Simulation summary

When PbDyBi3Si3O13 (P3) is calculated with r2SCAN, the K0 is 79 GPa.